rVV10 gives Hf4N4AtBr3 (Fmm2) an effective mass of electrons of 0.48 m₀.

PBEsol gives Zn6SnO8 (Fm-3m) an effective mass of electrons of 0.20 m₀.

PBEsol predicts that CaBiO2Cl (Cmcm) has an effective mass of electrons of 0.69 m₀.

optB88-vdW gives AlGeP (R3m) an effective mass of electrons of 0.27 m₀.

r2SCAN gives BaSr2CaSe4 (Cmmm) (remark: doubtful) an effective mass of electrons of 0.41 m₀.

mBEEF predicts that MgCd2Zn3Te6 (magnesium cadmium zinc telluride) (P3m1) has an effective mass of electrons of 0.12 m₀.

TASK gives Cd2As3P (C2) an effective mass of electrons of 0.25 m₀.

MS0 predicts that BSbO4 (F-43m) has an effective mass of electrons of 0.50 m₀.